Computed values

Task: estimate the r2SCAN+rVV10 result for the neutral selenium self-interstitial in WMo₂VSe₈ (space group P3m1, no. 156) (supercell of 36 atoms).
Answer: DOS near EF (about ±0.4 eV) 0.145 states/eV per atom, spin polarisation near the Fermi level -24.25 %, net magnetic moment of the simulation cell (spin only) 2.89 μ_B and max. atomic spin moment ms 1.042 μ_B

Task: estimate the r2SCAN result for Gd₂OS₂ (space group P2₁/c, no. 14).
Answer: net magnetization 2.80 μB/atom

Task: estimate the optPBE-vdW result for a magnesium dopant on a zinc site in Y₄CuZn₂Ga (space group R3̄m, no. 166) (1 out of 8) (remark: doubtful: it includes the strain energy of another functional's geometry).
Answer: energy of substitution 0.70 eV

Q: What does PBEsol give for Zr₄Co₇Ge₃Si₃ (space group R3m, no. 160)?
A: The DOS near EF (about ±0.4 eV) is 0.524 states/eV per atom.